PBEsol gives AlBN2 (P3m1) (+3% biaxial strain in the (0001) plane, other dimensions held) an average electron effective mass of 0.90 mₑ.
PBE gives Sn3GeO8 (P2/m) an average electron effective mass of 0.16 mₑ.
vdW-DF-cx predicts that Zn₅MgO₆ (R3) (+2% equibiaxial strain in (0001), other strain components zero) has an average electron effective mass of 0.18 mₑ.
r2SCAN gives ilmenite-type MnGeO₃ an average electron effective mass of 0.33 mₑ.
LDA predicts that HfCe₃O₈ (C2/m) (remark: doubtful) has an average electron effective mass of 6.33 mₑ.
PBE predicts that ordered W₀.₇₅Mo₀.₂₅O₃ (I4mm) (+1.5% equibiaxial strain in (100), other strain components zero) (remark: doubtful: the gap is so narrow that the bands may be inverted) has an average electron effective mass of 0.23 mₑ.
PBE gives ordered Mg₀.₂Zn₀.₈S (R3m) ((0001) biaxial strain, ε = +1%) an average electron effective mass of 0.19 mₑ.
PBE gives SiCO₄ (P2₁) an average electron effective mass of 0.60 mₑ.
SCAN gives In₂GeSiO₇ (Cm) an average electron effective mass of 0.30 mₑ.
PBE predicts that SnHf₃O₈ (P4/mmm) has an average electron effective mass of 0.36 mₑ.
r2SCAN predicts that Li₈GeO₆ (P6₃cm) (uniaxial strain ε = +1.5% along [11̄00]) has an average electron effective mass of 0.61 mₑ.
r2SCAN gives LiO₄I (I4₁/a) an average electron effective mass of 0.52 mₑ.
PBE gives ordered Cd₀.₂₅Zn₀.₇₅O (Amm2) ((001) biaxial strain, ε = -1%) (remark: doubtful: the gap is so narrow that the bands may be inverted) an average electron effective mass of 0.06 mₑ.
PBE gives Sc₃BAlN₅ (Cm) an average electron effective mass of 0.55 mₑ.
PBEsol gives AsAl₂BN₄ (Cm) an average electron effective mass of 1.05 mₑ.
r2SCAN gives VInMg₂O₆ (Cc) (remark: doubtful) an average electron effective mass of 4.59 mₑ.